Relaxed structures from a DFT study of W on Si's site at the perfect 60° dislocation in Si (Fd-3m)

They can include metastable forms and reference structures, such as a clean host or a free molecule. Learned potentials proposed many of the starting structures, and made any amorphous part.

The defect in the dipole's cell (Si575W, charge -2), relaxed in r2SCAN:
576
Lattice="18.2425 -18.9558 -1.0481 21.6862 18.9558 0.6063 0 0 15.3992" pbc="T T T"
Si 23.992 -0.353 -0.213
Si 17.64 -2.762 -0.057
Si 19.818 -16.194 0.01
Si 22.102 -15.391 0.024
Si 15.488 -3.602 0.009
Si 22.173 -3.519 -0.018
Si 24.404 -2.705 0.016
Si 15.455 -15.439 0.058
Si 15.627 -13.089 0.13
Si 22.276 -13.025 0.074
Si 24.548 -12.262 0.117
Si 17.837 -12.247 0.087
Si 17.897 -9.886 0.107
Si 24.605 -9.868 0.119
Si 20.112 -9.07 0.086
Si 13.501 -6.846 0.145
Si 20.077 -6.702 0.057
Si 26.874 -6.647 0.147
Si 15.644 -5.957 0.089
Si 22.295 -5.894 0.062
Si 11.298 -3.182 0.144
Si 13.531 -9.168 0.174
Si 26.861 -9.072 0.183
Si 11.33 -9.911 0.334
Si 29.149 -5.829 0.256
Si 29.2 -3.41 0.261
Si 10.89 -0.933 0.331
Si 31.584 -2.676 0.438
Si 9.127 -6.147 0.477
Si 38.783 -0.422 0.518
Si 32.195 -0.337 0.486
Si 34.479 0.38 0.538
Si 6.911 -6.787 0.593
Si 9.141 -3.86 0.587
Si 34.916 2.715 0.719
Si 4.979 -2.736 0.754
Si 30.758 3.788 0.899
Si 33.001 6.732 0.876
Si 5.422 -0.401 0.971
Si 7.699 0.314 1.04
Si 1.128 0.424 0.974
Si 30.783 6.084 0.991
Si 8.394 2.622 1.136
Si 28.598 9.859 1.119
Si 28.634 2.982 1.235
Si 10.836 3.286 1.343
Si 10.839 5.739 1.302
Si 24.29 5.957 1.337
Si 26.451 6.789 1.257
Si 13.09 9.045 1.331
Si 26.402 9.116 1.263
Si 24.293 13.082 1.339
Si 24.448 3.609 1.375
Si 17.672 5.909 1.423
Si 13.092 6.624 1.364
Si 19.881 6.715 1.409
Si 19.83 9.077 1.392
Si 15.342 9.853 1.382
Si 22.038 9.893 1.356
Si 15.392 12.245 1.393
Si 22.086 12.251 1.39
Si 17.66 13.018 1.421
Si 24.444 15.433 1.417
Si 15.621 2.719 1.489
Si 22.312 2.756 1.497
Si 17.828 3.544 1.496
Si 17.829 15.385 1.478
Si 20.105 16.194 1.479
Si 29.197 0.756 1.576
Si 27.314 -0.55 1.737
Si 13.98 -0.462 1.673
Si 20.593 -0.402 1.698
Si 16.12 0.384 1.657
Si 22.783 0.422 1.687
Si 18.745 -15.397 1.945
Si 18.782 -3.558 1.883
Si 14.382 -2.813 1.927
Si 20.972 -2.75 1.873
Si 16.505 -16.242 1.965
Si 18.925 -13.038 2.002
Si 21.165 -12.233 1.999
Si 21.224 -9.866 2.011
Si 16.802 -9.095 2.038
Si 23.463 -9.079 2.033
Si 16.752 -6.74 2.014
Si 23.437 -6.7 2
Si 18.939 -5.92 1.972
Si 25.676 -5.9 2.049
Si 12.367 -3.911 2.047
Si 25.604 -3.521 1.983
Si 14.581 -12.263 2.068
Si 14.618 -9.927 2.094
Si 27.98 -9.928 2.129
Si 12.437 -6.195 2.122
Si 27.904 -2.775 2.15
Si 30.26 -6.678 2.197
Si 10.234 -9.174 2.297
Si 32.537 -5.912 2.285
Si 32.684 -3.532 2.342
Si 10.23 -6.871 2.361
Si 35.005 -2.777 2.381
Si 31.347 0.66 2.439
Si 5.862 -5.958 2.541
Si 8.121 -2.95 2.547
Si 35.497 -0.444 2.456
Si 37.759 0.376 2.465
Si 5.931 -3.629 2.645
Si 33.976 3.611 2.679
Si 10.843 -0.901 2.777
Si 31.778 2.939 2.77
Si 34.063 5.94 2.772
Si 2.174 -0.383 2.9
Si 4.461 0.418 2.939
Si 8.563 -0.666 2.96
Si 4.947 2.751 2.997
Si 29.706 6.819 2.956
Si 29.693 9.123 3.02
Si 7.292 3.47 3.063
Si 7.418 5.86 3.1
Si 27.644 3.688 3.238
Si 27.544 6.021 3.172
Si 9.707 6.595 3.207
Si 25.311 9.933 3.183
Si 25.341 12.264 3.239
Si 12.143 2.618 3.322
Si 25.56 2.764 3.285
Si 14.281 5.867 3.309
Si 21.005 5.922 3.332
Si 16.513 6.686 3.336
Si 23.187 6.742 3.266
Si 16.477 9.064 3.314
Si 23.132 9.096 3.267
Si 11.978 9.865 3.256
Si 18.711 9.861 3.318
Si 18.766 12.228 3.341
Si 20.999 13.045 3.323
Si 18.994 2.747 3.437
Si 14.39 3.485 3.378
Si 21.174 3.563 3.405
Si 21.177 15.401 3.393
Si 23.415 16.239 3.368
Si 12.691 0.3 3.5
Si 26.125 0.44 3.525
Si 17.244 -0.422 3.618
Si 19.412 0.403 3.595
Si 23.947 -0.394 3.654
Si 22.135 -3.551 3.824
Si 17.651 -2.765 3.797
Si 19.815 -16.192 3.862
Si 15.473 -15.437 3.912
Si 22.096 -15.386 3.874
Si 22.27 -13.023 3.925
Si 17.843 -12.251 3.939
Si 20.107 -9.081 3.936
Si 20.063 -6.715 3.904
Si 15.65 -5.957 3.944
Si 22.278 -5.919 3.909
Si 15.501 -3.601 3.853
Si 11.222 -3.002 3.857
Si 24.356 -2.744 3.853
Si 15.634 -13.082 3.975
Si 24.543 -12.263 3.966
Si 17.895 -9.89 3.958
Si 24.597 -9.873 3.969
Si 26.855 -9.085 4.037
Si 13.519 -6.873 4.049
Si 26.858 -6.665 4.003
Si 13.547 -9.185 4.053
Si 29.127 -5.831 4.104
Si 29.15 -3.412 4.105
Si 11.34 -9.909 4.191
Si 9.137 -6.099 4.314
Si 31.553 -2.686 4.255
Si 32.163 -0.358 4.349
Si 6.92 -6.752 4.435
Si 9.135 -3.799 4.411
Si 38.797 -0.429 4.381
Si 34.464 0.386 4.386
Si 5.003 -2.738 4.619
Si 34.935 2.725 4.576
Si 33.016 6.738 4.731
Si 1.118 0.427 4.825
Si 30.806 3.781 4.758
Si 30.8 6.08 4.844
Si 5.518 -0.413 4.862
Si 7.866 0.292 4.977
Si 8.424 2.627 4.998
Si 28.597 9.894 4.966
Si 26.422 6.855 5.059
Si 26.391 9.169 5.085
Si 28.707 2.968 5.212
Si 10.85 3.291 5.203
Si 24.451 3.572 5.211
Si 10.844 5.741 5.16
Si 24.295 5.937 5.17
Si 13.098 6.617 5.224
Si 13.095 9.033 5.198
Si 19.828 9.077 5.239
Si 15.346 9.84 5.242
Si 22.033 9.905 5.191
Si 22.085 12.261 5.234
Si 24.297 13.085 5.185
Si 15.606 2.719 5.333
Si 22.299 2.753 5.335
Si 17.817 3.538 5.339
Si 17.666 5.906 5.27
Si 19.876 6.712 5.253
Si 15.402 12.227 5.259
Si 17.666 13.008 5.279
Si 17.844 15.371 5.343
Si 24.457 15.437 5.274
Si 20.111 16.189 5.336
Si 13.853 -0.505 5.495
Si 20.559 -0.413 5.539
Si 16.022 0.373 5.489
Si 22.72 0.411 5.514
Si 27.266 -0.333 5.574
Si 18.777 -3.569 5.738
Si 20.961 -2.758 5.724
Si 16.512 -16.237 5.825
Si 18.751 -15.399 5.804
Si 18.94 -5.928 5.825
Si 12.298 -3.739 5.812
Si 25.562 -3.506 5.825
Si 14.388 -2.814 5.766
Si 18.927 -13.039 5.859
Si 14.595 -12.28 5.925
Si 21.166 -12.234 5.855
Si 21.222 -9.867 5.865
Si 16.805 -9.096 5.891
Si 23.461 -9.079 5.886
Si 16.755 -6.741 5.866
Si 23.429 -6.699 5.852
Si 12.393 -6.064 5.939
Si 25.666 -5.89 5.901
Si 27.812 -2.648 5.91
Si 14.633 -9.953 5.956
Si 27.978 -9.925 5.984
Si 10.242 -9.145 6.139
Si 30.246 -6.654 6.051
Si 32.529 -5.899 6.129
Si 10.225 -6.842 6.202
Si 32.661 -3.512 6.185
Si 34.996 -2.772 6.224
Si 35.49 -0.438 6.309
Si 37.759 0.381 6.318
Si 31.371 0.647 6.291
Si 29.084 0.891 6.349
Si 5.88 -5.948 6.398
Si 8.185 -2.947 6.421
Si 5.977 -3.617 6.51
Si 33.999 3.616 6.54
Si 31.809 2.939 6.633
Si 34.073 5.944 6.628
Si 2.149 -0.385 6.741
Si 4.418 0.428 6.754
Si 4.942 2.755 6.842
Si 29.706 6.853 6.79
Si 8.766 -0.721 6.917
Si 7.29 3.484 6.906
Si 7.415 5.869 6.948
Si 29.7 9.154 6.86
Si 27.564 3.902 7.006
Si 27.494 6.186 6.988
Si 25.31 9.949 7.028
Si 25.549 2.805 7.144
Si 9.706 6.6 7.059
Si 23.173 6.77 7.079
Si 23.127 9.117 7.097
Si 11.972 9.879 7.109
Si 25.351 12.279 7.087
Si 12.149 2.587 7.183
Si 14.392 3.473 7.236
Si 21.159 3.56 7.242
Si 14.282 5.856 7.167
Si 21.002 5.923 7.175
Si 16.514 6.678 7.191
Si 16.48 9.056 7.171
Si 18.713 9.857 7.171
Si 18.767 12.223 7.199
Si 20.999 13.04 7.177
Si 21.172 15.396 7.25
Si 23.405 16.234 7.217
Si 18.982 2.747 7.279
Si 17.229 -0.421 7.441
Si 12.759 0.274 7.427
Si 19.403 0.403 7.435
Si 25.96 0.448 7.386
Si 23.826 -0.395 7.484
Si 17.643 -2.761 7.645
Si 19.816 -16.196 7.722
Si 22.1 -15.393 7.731
Si 15.491 -3.597 7.711
Si 22.124 -3.55 7.679
Si 24.333 -2.728 7.707
Si 15.476 -15.441 7.775
Si 15.633 -13.088 7.839
Si 22.273 -13.026 7.78
Si 17.84 -12.251 7.794
Si 24.546 -12.262 7.822
Si 17.893 -9.89 7.812
Si 24.599 -9.867 7.823
Si 20.105 -9.08 7.79
Si 13.507 -6.833 7.846
Si 20.06 -6.717 7.76
Si 15.65 -5.951 7.791
Si 22.273 -5.917 7.764
Si 11.302 -3.178 7.845
Si 13.544 -9.152 7.874
Si 26.855 -9.069 7.888
Si 26.853 -6.642 7.853
Si 29.103 -5.753 7.935
Si 29.095 -3.289 7.919
Si 11.343 -9.882 8.036
Si 10.893 -0.93 8.03
Si 31.538 -2.648 8.095
Si 9.131 -6.139 8.179
Si 32.198 -0.337 8.221
Si 6.914 -6.775 8.295
Si 9.145 -3.853 8.287
Si 38.777 -0.424 8.253
Si 34.479 0.385 8.255
Si 34.941 2.72 8.437
Si 4.982 -2.738 8.455
Si 30.789 3.849 8.579
Si 33.023 6.767 8.574
Si 5.424 -0.402 8.671
Si 7.701 0.313 8.74
Si 1.125 0.42 8.694
Si 30.806 6.135 8.68
Si 29.019 0.954 8.814
Si 8.394 2.622 8.837
Si 28.597 9.874 8.824
Si 28.61 3.21 8.921
Si 26.395 6.898 8.924
Si 26.377 9.198 8.947
Si 10.838 3.285 9.045
Si 24.38 3.681 8.992
Si 10.84 5.739 9.007
Si 24.255 6.015 8.998
Si 13.091 9.043 9.047
Si 22.038 9.898 9.042
Si 24.297 13.077 9.038
Si 17.675 5.907 9.122
Si 13.095 6.621 9.073
Si 19.883 6.713 9.103
Si 19.834 9.076 9.09
Si 15.344 9.851 9.091
Si 15.393 12.245 9.11
Si 22.089 12.253 9.084
Si 17.661 13.016 9.131
Si 24.448 15.429 9.118
Si 15.623 2.717 9.19
Si 22.278 2.764 9.177
Si 17.828 3.543 9.194
Si 17.828 15.383 9.199
Si 20.105 16.192 9.192
Si 13.986 -0.461 9.377
Si 20.553 -0.401 9.41
Si 27.144 -0.252 9.359
Si 16.127 0.383 9.363
Si 22.726 0.426 9.403
Si 18.781 -3.561 9.59
Si 14.386 -2.811 9.631
Si 20.969 -2.746 9.585
Si 16.499 -16.243 9.69
Si 18.741 -15.397 9.658
Si 18.925 -13.037 9.711
Si 21.165 -12.228 9.705
Si 21.227 -9.86 9.716
Si 16.796 -9.099 9.742
Si 23.465 -9.065 9.737
Si 16.749 -6.744 9.718
Si 23.439 -6.681 9.704
Si 18.936 -5.922 9.678
Si 12.371 -3.906 9.75
Si 25.569 -3.466 9.678
Si 14.565 -12.273 9.771
Si 14.61 -9.935 9.798
Si 27.978 -9.916 9.832
Si 12.442 -6.188 9.824
Si 25.673 -5.859 9.754
Si 27.795 -2.553 9.79
Si 30.228 -6.608 9.889
Si 10.242 -9.158 9.999
Si 32.516 -5.875 9.979
Si 32.625 -3.485 10.043
Si 31.097 0.678 10.033
Si 10.236 -6.858 10.065
Si 34.966 -2.762 10.079
Si 5.864 -5.956 10.245
Si 8.124 -2.948 10.249
Si 35.423 -0.425 10.211
Si 37.715 0.38 10.191
Si 5.934 -3.628 10.347
Si 31.73 2.902 10.439
Si 33.937 3.591 10.375
Si 10.846 -0.898 10.476
Si 34.043 5.923 10.471
Si 2.184 -0.391 10.608
Si 4.468 0.417 10.642
Si 8.566 -0.665 10.66
Si 4.951 2.752 10.7
Si 29.715 6.84 10.653
Si 29.705 9.141 10.724
Si 7.295 3.473 10.765
Si 27.537 3.932 10.843
Si 7.421 5.864 10.802
Si 27.5 6.209 10.832
Si 25.459 2.98 10.908
Si 9.709 6.603 10.908
Si 11.964 9.908 10.947
Si 25.308 9.943 10.903
Si 25.342 12.27 10.95
Si 12.148 2.619 11.024
Si 14.287 5.863 11.012
Si 21 5.928 11.032
Si 16.519 6.683 11.039
Si 23.169 6.776 10.95
Si 16.483 9.062 11.018
Si 23.124 9.119 10.96
Si 18.718 9.857 11.02
Si 18.771 12.224 11.045
Si 21.006 13.035 11.027
Si 18.989 2.748 11.138
Si 14.397 3.483 11.082
Si 21.165 3.569 11.101
Si 21.182 15.393 11.098
Si 23.422 16.23 11.073
Si 12.694 0.3 11.202
Si 25.993 0.725 11.157
Si 17.243 -0.425 11.332
Si 19.41 0.405 11.317
Si 23.934 -0.338 11.367
Si 22.166 -3.513 11.538
Si 17.65 -2.769 11.504
Si 19.821 -16.192 11.565
Si 15.428 -15.442 11.619
Si 22.1 -15.382 11.576
Si 22.276 -13.018 11.626
Si 17.831 -12.25 11.642
Si 20.11 -9.07 11.639
Si 20.076 -6.701 11.608
Si 15.641 -5.968 11.647
Si 22.294 -5.889 11.617
Si 15.5 -3.609 11.558
Si 11.223 -2.999 11.559
Si 24.393 -2.682 11.587
Si 15.616 -13.088 11.68
Si 24.547 -12.252 11.667
Si 17.894 -9.888 11.66
Si 24.603 -9.859 11.67
Si 26.856 -9.06 11.736
Si 26.861 -6.631 11.702
Si 13.525 -9.209 11.754
Si 13.509 -6.892 11.751
Si 29.095 -5.728 11.786
Si 29.078 -3.258 11.833
Si 11.315 -9.949 11.89
Si 31.482 -2.617 11.95
Si 9.138 -6.095 12.018
Si 6.922 -6.751 12.14
Si 9.136 -3.796 12.114
Si 38.792 -0.43 12.08
Si 31.85 -0.254 12.11
Si 34.271 0.41 12.101
Si 5.006 -2.739 12.321
Si 34.874 2.714 12.287
Si 30.705 3.651 12.435
Si 32.965 6.686 12.428
Si 1.117 0.427 12.522
Si 30.748 5.982 12.534
Si 5.526 -0.415 12.562
Si 7.871 0.293 12.677
Si 27.757 0.731 12.704
Si 8.428 2.628 12.697
Si 28.514 2.964 12.681
Si 28.602 9.895 12.672
Si 26.427 6.865 12.804
Si 26.394 9.176 12.813
Si 10.853 3.294 12.902
Si 24.403 3.687 12.888
Si 10.847 5.745 12.857
Si 24.269 6.017 12.87
Si 13.098 6.627 12.915
Si 13.091 9.05 12.881
Si 19.832 9.075 12.944
Si 15.343 9.855 12.934
Si 22.04 9.894 12.905
Si 15.392 12.247 12.948
Si 22.09 12.251 12.942
Si 24.302 13.075 12.901
Si 15.613 2.717 13.038
Si 22.293 2.779 13.039
Si 17.826 3.537 13.048
Si 17.671 5.904 12.975
Si 19.881 6.711 12.961
Si 17.661 13.014 12.972
Si 17.826 15.378 13.033
Si 24.463 15.429 12.981
Si 20.102 16.187 13.031
Si 13.851 -0.508 13.198
Si 16.02 0.371 13.196
Si 20.592 -0.396 13.259
Si 22.76 0.447 13.254
Si 18.79 -3.563 13.443
Si 20.979 -2.744 13.435
Si 16.5 -16.236 13.515
Si 18.743 -15.394 13.496
Si 18.941 -5.926 13.527
Si 12.295 -3.745 13.512
Si 25.679 -3.4 13.549
Si 14.384 -2.818 13.467
Si 18.929 -13.033 13.554
Si 14.543 -12.319 13.624
Si 21.171 -12.222 13.553
Si 21.236 -9.85 13.564
Si 16.788 -9.11 13.59
Si 23.478 -9.049 13.586
Si 16.753 -6.75 13.567
Si 23.469 -6.657 13.555
Si 12.388 -6.072 13.639
Si 25.71 -5.815 13.603
Si 14.61 -9.983 13.655
Si 27.981 -9.917 13.675
Si 30.242 -6.631 13.716
Si 10.236 -9.161 13.837
Si 32.522 -5.873 13.816
Si 27.952 -2.473 13.802
Si 10.222 -6.854 13.902
Si 32.639 -3.48 13.865
Si 34.978 -2.758 13.911
Si 35.438 -0.418 13.965
Si 37.728 0.384 13.995
Si 5.879 -5.95 14.101
Si 8.182 -2.948 14.123
Si 5.975 -3.618 14.212
Si 30.838 0.518 14.168
Si 33.848 3.524 14.241
Si 34.01 5.87 14.325
Si 2.157 -0.385 14.431
Si 4.424 0.428 14.448
Si 31.624 2.779 14.354
Si 4.948 2.756 14.539
Si 29.713 6.82 14.486
Si 8.764 -0.722 14.619
Si 7.294 3.487 14.604
Si 7.419 5.872 14.644
Si 29.7 9.127 14.558
Si 27.61 3.771 14.695
Si 27.533 6.08 14.696
W 28.378 -0.192 14.782
Si 25.502 2.9 14.797
Si 9.708 6.606 14.753
Si 23.185 6.76 14.824
Si 23.133 9.108 14.822
Si 11.971 9.897 14.787
Si 25.322 9.927 14.763
Si 25.356 12.263 14.806
Si 12.149 2.588 14.881
Si 14.391 3.475 14.933
Si 14.281 5.86 14.86
Si 21.008 5.926 14.888
Si 16.513 6.681 14.888
Si 16.477 9.06 14.863
Si 18.712 9.857 14.87
Si 18.765 12.224 14.892
Si 20.999 13.034 14.877
Si 21.171 15.392 14.942
Si 23.404 16.235 14.912
Si 26.108 0.623 14.958
Si 18.997 2.749 14.991
Si 21.177 3.567 14.963
Si 17.235 -0.42 15.143
Si 12.754 0.273 15.125
Si 19.413 0.404 15.143
